First-principles data

According to r2SCAN, defect chalcopyrite HgAl2Te4 has a lattice thermal conductivity along the a axis at room temperature from the Boltzmann transport equation with r2SCAN of 1.88 W/mK, a lattice thermal conductivity along the b axis at room temperature (BTE, r2SCAN) of 1.88 W/mK, a c-axis κ_lat at room temperature from first-principles Boltzmann transport (r²SCAN) of 1.82 W/mK, a Λ at κ_cum/κ_L = 0.5 (r2SCAN phonon BTE, 300 K) of 91.8 nm, a Tr(κ_L)/3 of the isotopically pure material at room temperature (BTE, r2SCAN functional) of 1.87 W/mK and a 4-phonon to total scattering rate ratio for heat-carrying modes (phonon BTE, r2SCAN, 300 K) of 13.0 %.
At the r2SCAN level, the (310) surface of Ho5BeS4 [I4/m] shows a surface formation energy of 0.83 J/m2.
According to r2SCAN, La3CSb [Cmcm] has a crystal density of 6.45 g/cm³, a signed distance to the hull of all other phases (positive above) of 45 meV atom⁻¹, an E_coh per atom of 5.11 eV atom⁻¹ and a DOS at E_F of 0.59 per eV per atom.
According to r2SCANh, Bi6MoO12 [P21] has an ε_inf of 4.83, a lowest optical phonon frequency at Γ of 32 1/cm and a top of the phonon spectrum at Γ with the LO–TO correction applied of 923 1/cm.
According to r2SCAN+rVV10, MgZnTeSe [R3m] has an enthalpy of formation of -0.97 eV atom⁻¹.
At the r2SCAN level, Cu5Zn2Ge [Pm] shows a net spin moment of 0.00 μB per atom.
At the isotropic Eliashberg theory in r2SCAN level, YPt2In [P63/mmc] shows a superconducting transition temperature from isotropic Eliashberg theory of 0.4 K.
According to HSEsol, CdAlSbTe [Pmn21] has a net spin moment of 0.00 μB per atom.